Simulation summary

- Zn3Mn2V4C3 in C2/c, #15: DFT-r2SCAN V–C nearest-neighbor distance 1.98 Å, Mn–C nearest-neighbor distance 2.02 Å, Mn–Zn nearest-neighbor distance 2.67 Å
- Tc2ReSe4 in P1, #1: DFT-r2SCAN maximum ρλ over the transport axes 479 ×10⁻¹⁶ Ω m², spin polarization of the current 72 %